{"formula": "free-standing (10-11) film of 6 cation layers cut from hexagonal (P-3m1) La2O3", "case": "indexed on a 3.9 × 3.9 × 6.1 Å cell, 2×1 cell, with 5 H2O taken up on each face per 55 Å² cell", "xc": "r2SCAN+rVV10", "remark": "the same calculation in HSE06 missed its lab check; sensitive to the arrangement of H; the k-mesh can miss a band edge", "ionisation energy I from bulk E_v (mean of top and bottom faces) [eV]": 5.75}
{"formula": "free-standing (111) slab of polar orthorhombic (Pca21) Hf0.5Zr0.5O2 with 3 cation layers", "case": "polar axis c, Hf and Zr in alternate planes, with 4 × (O replaced by 2 F) on each face per 45 Å² cell", "xc": "r2SCAN+rVV10", "remark": "the same calculation in HSE06 missed its lab check; it may have no barrier to the lower form; only metastable; the k-mesh can miss a band edge", "ionization energy (IE) from the bulk VBM at the face with negative polarization charge [eV]": 9.95}
{"formula": "free-standing (001) slab of polar orthorhombic (Pca21) ZrO2 with 2 cation layers", "case": "polar axis c, with 2 H2O taken up on each face per 27 Å² cell", "xc": "one-shot HSE06 on r2SCAN+rVV10 orbitals and geometries", "remark": "this method missed its lab check; it may have no barrier to the lower form; sensitive to the arrangement of H; only metastable; the k-mesh can miss a band edge", "ionization energy (IE) from the bulk VBM at the face with positive polarization charge [eV]": 6.49, "ionization energy (IE) from the bulk VBM at the face with negative polarization charge [eV]": 6.75}
{"formula": "free-standing (211) slab of antipolar orthorhombic (Pbca) HfO2 with 5 cation layers", "case": "indexed on a 10.0 × 5.2 × 5.0 Å cell, with 4 × (O replaced by NH) on each face per 89 Å² cell", "xc": "r2SCAN+rVV10", "remark": "not checked against measurements; sensitive to the arrangement of H; the k-mesh can miss a band edge", "E_vac − E_VBM averaged over both surfaces [eV]": 5.78, "electron affinity referenced to the mean vacuum level of the two surfaces [eV]": 1.78, "calculated band gap (counting any surface states) [eV]": 4.00}
{"formula": "free-standing slab model of the anatase (I41/amd) TiO2 (101) surface containing 6 cation layers", "case": "2×1 cell, bare, doped with 1 La for Ti and 1 F for O per 39 Å² cell, dopants in the middle layers", "xc": "one-shot HSE06 on r2SCAN+rVV10 orbitals and geometries", "remark": "not checked against measurements; the k-mesh can miss a band edge", "IE (higher-E_vac face) [eV]": 8.30, "depth of the valence band maximum below the lower of the two surface vacuum levels [eV]": 8.26}